amorphous InGaZnO4 with 6.9 OH per nm², band of the Ti-O stretch of OH bonded to Ga and Ti (mixed with the Ga-O stretch of O bonded to Ga and Ti; one mode per cell) at the reacting site after the step O-H* + TiCl4 → O-TiCl3* + HCl, 1.2 nm² cell by rev-vdW-DF2 (remark: not checked against measurements; one small patch, and a learned potential made the glass; the product may have lower forms) -> IR intensity per cell with the field normal to the surface 40 km/mol
NbP in I4_1md, free-standing 1.09 nm thick (112) film, 10-atomic-layer slab with inequivalent surfaces, ordered Cl overlayer adsorbed on the Nb-terminated top at a coverage of 3.4 atoms nm⁻², current in the [1-10] direction at 300 K by RPBE on rescaled r2SCAN geometries (remark: not checked against measurements; functionals differ widely on its moments) -> ballistic conductance normalised to width 2.82 G₀/nm, ballistic electrical conductance divided by cross-section area 0.199 ×10¹⁵ S/m², ballistic conductance per area normalized to the bulk value 2.91, bulk-normalized conductivity (CRTA, same τ as bulk) 1.06, majority-spin ballistic conductance fraction G_maj/(G_maj + G_min) 59 %, ballistic conductance ratio G/G_clean (same crystallographic direction) 0.798
2H-MoS2, O(S)–F(S), 2H polytype, at the measured lattice, charge -1, Cs symmetry, local vibrational mode: the 3rd highest of 4 by DFT (PBEsol) (remark: may lie within the host's longitudinal optical band) -> ν_harm 485 cm-1
a single Mg adatom on bare InAs(110) by DFT (PBEsol) (remark: the same calculation in r2SCAN+rVV10 missed its lab check on metal adatoms; the adatom is metastable, as it's lower once it enters or rearranges the surface) -> adsorption energy referenced to the isolated gas-phase atom (negative if bound) -1.567 eV
MoO2(CH3C(O)CHC(CH2)O)(acac) adsorbed on Mo(111), acac: acetylacetonate by rev-vdW-DF2 -> ΔΦ (after minus before adsorption) at one adsorbate per 1.55 nm² -0.30 eV
amorphous Ga-Zn oxide (Ga:Zn = 5:1), Ga atom (with a share of the trapped electrons; neighbours O at 1.90, 1.90 and 1.95 Å; nearest metal Ga at 2.56 Å; 1.46 Å from the defect) at an O vacancy with one H 2.9 Å away (charge -1; as H on metal; the missing O was bonded to 3 Ga; the metals nearest to the vacant site are Ga at 1.5 Å, Ga at 1.6 Å, Ga at 2.1 Å, Ga at 3.1 Å and Ga at 3.5 Å) by DFT (r2SCAN) (remark: a learned potential made the glass; metals trap two of the electrons) -> increase in s-electron count within the atomic sphere relative to the same atom without the defect 0.09
the reaction TiCpCl3* → TiCl3* + (Cp)* on Al-terminated γ-TiAl(110) precovered with 5.8 C2H5 per nm², 1.37 nm² cell by RPBE//rev-vdW-DF2 (remark: the surface itself rearranges; the layer rearranges into a higher form than its reference, and a lower one may exist; may include a further rebuilding of the surface; only an estimate, as no saddle converged) -> transition-state energy relative to the gas-phase reactant 5.82 eV
P diffusion into the Si-terminated TaSi2(10-12) surface, 1.0 × 10¹⁴ P atoms/cm², from the preferred adsorption site to the preferred site up to 2.15 Å below the surface by BEEF-vdW + harmonic transition-state theory on rescaled rev-vdW-DF2 geometries and vibrations (remark: not checked against measurements; rough, as the saddle is mainly a motion of other atoms) -> base-10 logarithm of the rate constant in s⁻¹ at 200 °C -34.7, base-10 logarithm of the rate constant in s⁻¹ at 300 °C -26.4, base-10 logarithm of the rate constant in s⁻¹ at 400 °C -20.6
amorphous indium gallium zinc oxide with an atomic ratio of In:Ga:Zn = 2:1:3, O atom (neighbours Zn at 1.92 Å (which has 4 O), Zn at 1.94 Å (4 O), Zn at 1.97 Å (5 O), Zn at 1.98 Å (4 O)), defect-free quenched configuration #7, spectral broadening 1 eV, measured ZnO peak used as the energy calibration standard by r2SCAN with a full core hole (remark: such values missed their lab check; a learned potential made the glass) -> O K-edge XANES onset energy at σ = 0.25 Mb 532.07 eV, O K-edge XAS centroid (528–548 eV) 539.00 eV, oxygen K-edge absorption peak energy (1st of 3 peaks) 534.1 eV, O K-edge absorption peak energy (2nd of 3 peaks) 538.0 eV, O K-edge XANES peak position (peak 3 of 3) 539.7 eV
P42/nmc tetragonal HfO2, Gd on 6.25% of cation sites, compensating O vacancies on 1.56% of O sites, in-plane lattice fixed to the polar phase's (111) plane at -2% biaxial strain, most stable orientation of this phase, one Hf30Gd2O63 special quasirandom structure by r2SCAN+rVV10 (remark: this method missed its lab check; the tetragonal cell is distorted, and is tetragonal only on average) -> energy above the polar Pca2_1 film 3.7 meV per formula unit
CO loss from adsorbed Ir(hfac)(CO)2, Ir(hfac)(CO)2* → Ir(hfac)(CO)* + CO*, on Ir(111) at an B precoverage of 23.0 nm⁻², 1.61 nm² cell, hfac: hexafluoroacetylacetonate by harmonic transition-state theory on r2SCAN+rVV10//rev-vdW-DF2 (remark: the same calculation in rev-vdW-DF2 missed its lab check on clean surfaces' barriers; the layer has a lower arrangement that the search missed; the surface itself rearranges; the layer rearranges into a higher form than its reference, and a lower one may exist; the search may have missed a lower arrangement of the layer; may be too fast, as any rise to the separated fragments isn't counted) -> reactive sticking coefficient at 300 °C (log10) 0.0
rutile GeO2 in P42/mnm, N on O's site next to N on O's site, charge -1, spin 1/2, about C1 symmetry, nucleus: O with 3 Ge at 1.87 to 1.93 Å, 2.68 Å from the atom with the most spin by hybrid DFT (HSE06) -> isotropic ¹⁷O hyperfine constant A_iso -7.34 MHz, ¹⁷O anisotropic hfi parameter (A∥ − a)/2 -3.44 MHz, nuclear quadrupole coupling constant of ¹⁷O 7.79 MHz, asymmetry of the EFG tensor 0.02, spin density integrated over the atom's Voronoi cell 0.018 electrons, local s-channel spin population (PAW-sphere projection) 0.001 electrons
amorphous indium gallium zinc oxide with an atomic ratio of In:Ga:Zn = 2:3:1, O atom (bonded to 4 In; 2.95 Å from the defect) at an O vacancy holding two H (charge +2; as one H on metal and a hydroxyl; the missing O was bonded to 1 In and 2 Ga; nearest metals Ga at 1.9 Å, In at 1.9 Å, Ga at 3.1 Å, Ga at 3.2 Å and Ga at 3.6 Å) by DFT (r2SCAN) (remark: not checked against measurements; a learned potential made the glass; includes a lasting rearrangement of the glass; without the cell's charged background, about 0.2 eV higher per unit of positive charge; with the core hole its sign may differ) -> initial-state contribution to the O 1s binding energy shift from the average over O atoms in the defect-free film 0.17 eV, initial-state O 1s core-level shift (CLS) from the same atom's binding energy in the pristine structure 0.11 eV
Ru2Al3 in I4/mmm, Cr(Al) center, lowest-energy inequivalent site by optB86b-vdW on r2SCAN geometries (remark: not checked against measurements) -> solution energy of Cr relative to bulk Cr and bulk Al 1.64 eV
ordered Hf0.5Zr0.5O2 in Pc, Y(Zr)–Mg(Hf), polar orthorhombic phase, Hf and Zr in alternate (001) planes, charge -1, atom: O with 1 O at 1.50 Å, 1 Mg at 2.22 Å, 1 Y at 2.29 Å and 1 Zr at 2.34 Å, 2.2 Å from the defect by DFT (r2SCAN) -> ground-state q_Bader(O) -0.79 e, defect-induced change in the Bader charge on oxygen 0.53 e
monoclinic HfO2 in P21/c, Nb on Hf's site next to interstitial F, charge +1, spin 1/2, about C1 symmetry by DD-PBE0 on HSE06 geometries -> total spin population on the F atoms 0.09 electrons, total spin population on the Hf atoms -0.02 electrons, total spin population on the Nb atoms 0.00 electrons, total spin population on the O atoms 0.93 electrons
TiN(100) clean surface, reaction B2H6 → H* + B2H5* (dissociative adsorption), in-plane supercell area 1.16 nm² by r2SCAN+rVV10 -> Bader charge of the reacting Ti atom at the transition state 1.85 e, Bader charge of the reacting B atom at the transition state 0.98 e, Bader charge of the reacting H atom at the transition state -0.47 e
N on Si's site with added H near the interface of pseudomorphic Si0.75Ge0.25 on Si(001), 0.3 Å into the Si0.75Ge0.25 from interface 1 by HISS (remark: one site in one model; shallow levels aren't counted; the passivant doesn't stay bonded at the defect) -> stable charge state q for E_F anywhere in the Si0.75Ge0.25 band gap 0.00 e
Al substituting for Si at the coincidence interface of Si-terminated NiSi2(111) with N-terminated TiN(111), substituting on the most open Si site, one solute atom per 0.88 nm², matched at 7:12 surface cells, rotated by 10.9°, TiN strained by -2.8% and -2.8% by DFT (r2SCAN) (remark: not checked against measurements; an idealized interface, with no sites tried inside the TiN) -> E_seg relative to a substitutional site in bulk NiSi2 (negative if bound) 0.48 eV
Pd_Nb in NbSi2(10-12) (Si-terminated, site depth 0.7 Å) by r2SCAN+rVV10 on rescaled rev-vdW-DF2 geometries (remark: the same calculation in rev-vdW-DF2 missed its lab check on pure metals) -> ΔE_sub (Pd from Pd(s), Nb to Nb(s)) 0.40 eV, segregation energy relative to the equivalent site 4.1 Å below the surface (negative if this site is favored) -1.57 eV
MoCl4 adsorbed on Si-terminated Mo3Si(110) precovered with 5.9 I per nm², slab cell with a surface area of 1.35 nm² by rev-vdW-DF2 (remark: this method missed its lab check on clean surfaces; it may split as it lands; it binds differently on the clean surface) -> adsorption energy relative to that on the clean surface (positive = destabilized) 2.90 eV
V2N in P-31m, Sn(i) migration by DFT (r2SCAN) -> Bader charge of Sn in the lowest-energy configuration -0.89 e, magnetic moment of Sn in the lowest-energy state 0 μB, defect-induced volume change upon relaxation, lowest-energy state 24.5 Å3, d_min(Sn-V) in the lowest-energy configuration 2.38 angstrom
reaction Ti(CH3CH(CH2)O)(CH3CH(CH3)O)3* → Ti(CH3CH(CH3)O)3* + CH3CH(CH2)O* on Si/Ti-terminated C54-TiSi2(131) (axes a < b < c) by harmonic transition-state theory on r2SCAN+rVV10//rev-vdW-DF2 (remark: the same calculation in rev-vdW-DF2 missed its lab check on barriers; the saddle has no imaginary mode on a rigid slab) -> log10 of the rate constant of the forward reaction in s⁻¹ at 200 °C 10.7, log10 of the rate constant of the forward reaction in s⁻¹ at 300 °C 11.0, log10 of the rate constant of the forward reaction in s⁻¹ at 400 °C 11.2, log10 of the reverse reaction rate per site in s⁻¹ at unit coverages and 300 °C -2.9
MgO in Fm-3m, N on O's site next to Ti on Mg's site, charge 0, spin 1/2, about C4v symmetry, nucleus: N with 1 Ti at 1.89 Å and 5 Mg at 2.12 to 2.16 Å, part of the defect, 1.89 Å from the atom with the most spin by PBEsol on HSE06 geometries -> a_iso(¹⁴N) -2.88 MHz, dipolar hyperfine coupling T of ¹⁴N (A∥ = A_iso + 2T) 0.71 MHz, C_Q(¹⁴N) -1.01 MHz, spin density integrated over the atom's Voronoi cell -0.028 electrons